According to MACE-MPA-0 (machine-learned potential), CdCoMgO3 (space group P3m1, trigonal) has a lowest q = 0 optical phonon frequency ν_opt (minus sign if imaginary) of 31.00 cm⁻¹.
At the PET-OMat-S (machine-learned potential) level, half-Heusler ZrCoSb (space group F-43m) shows a lowest q = 0 optical phonon frequency ν_opt (minus sign if imaginary) of 198.8 cm⁻¹.
According to PET-OMat-S (machine-learned potential), GeSb2Se2Te2 (space group Imm2, orthorhombic) has a lowest q = 0 optical phonon frequency ν_opt (minus sign if imaginary) of -76.54 cm⁻¹.
At the r2SCAN meta-GGA level, lanthanum yttriate (space group P-3m1, trigonal) ((10-10) in-plane biaxial strain of +0.5%) shows a lowest q = 0 optical phonon frequency ν_opt (minus sign if imaginary) of 69.65 cm⁻¹.